First-principles data

| Formula | Symmetry | System | Functional | Remark | Result |
|---|---|---|---|---|---|
| sapphire (alumina) | - | O-site As, net spin 0 μB at charge +5 and 1 μB at charge +4 | hybrid DFT (HSE06) | it has rearranged away from the named sites; an unsure charge correction; such barriers missed their lab check, and real ones can be far lower | classical hole capture barrier at charge +4 from the configuration coordinate diagram 0.19 eV; activation barrier for capture of a hole at charge +4, Marcus model 0.17 eV |
| wurtzite gallium nitride | P63mc, No. 186 | Li–O defect pair (Li_{Ga}–O_{N}), net spin 1 μB at charge 0 and 0 μB at charge -1 | HISS | from an extrapolated curve; such barriers missed their lab check, and real ones can be far lower | classical hole capture barrier at charge -1 from the configuration coordinate diagram 0.04 eV |